Calculated properties

When a (001)-oriented surface of molybdenum silicide (MoSi) (#198) (film 9.7 angstroms in thickness) is calculated with DFT (LDA) (remark: doubtful: it includes the strain energy of another functional's geometry), the surface energy per unit area is 2.63 J/m².